Simulation summary

r²SCAN+rVV10 with HSE06 band edges run on rock salt strontium selenide, Se_i finished: zero-phonon energy for electron capture at a centre of charge +1 = 2.70 eV, reorganisation energy λ for electron capture by a centre of charge +1 = 0.42 eV, PL peak position for radiative electron capture by the +1 charge state = 2.28 eV, PL FWHM (300 K, electron capture, initial charge +1) = 0.35 eV